First-principles data

With optB88-vdW//r2SCAN+rVV10, we obtain for bis(diethylamino)silane adsorbed on a full inhibitor layer of (dimethylamino)trimethylsilane (bound by SiMe3(NMe2) + H* → SiC3H9* + C2H7N; 2.8 per nm²), less one molecule per cell, on amorphous SiO2 with 4.1 OH/nm² (1.45 nm² of surface per supercell) (remark: not checked against measurements; one patch of a glass that a learned potential made; the slab has a lower form) a molecular adsorption energy, E(surface + molecule) − E(surface) − E(molecule) of -1.01 eV.
With optB88-vdW//r2SCAN+rVV10, we obtain for methoxo(methyl)bis(methylcyclopentadienyl)hafnium adsorbed on a full inhibitor layer of acetylacetone (enol) (bound by Hacac → C5H7O2* + ½ H2; 2.7 per nm²) on bare W(110) (1.48 nm² cell) (remark: not checked against measurements) a molecular adsorption energy, E(surface + molecule) − E(surface) − E(molecule) of -0.98 eV.
With optB88-vdW//r2SCAN+rVV10, we obtain for (cyclopentadienyl)trimethoxohafnium adsorbed on a full inhibitor layer of acetic acid (bound by AcOH + NH2* → C2H3O2* + NH3; 4.3 per nm²) on amorphous Si3N4 with surface densities of 4.3 NH2 and 4.3 NH per nm² (1.16 nm² of surface per supercell) (remark: not checked against measurements; one patch of a glass that a learned potential made; the slab has a lower form) a molecular adsorption energy, E(surface + molecule) − E(surface) − E(molecule) of -0.97 eV.
Calculations on pentakis(dimethylamido)tantalum adsorbed on Ru (0001), bare (1.01 nm² of surface per supercell) with r2SCAN+rVV10 yield a molecular adsorption energy, E(surface + molecule) − E(surface) − E(molecule) of -2.40 eV.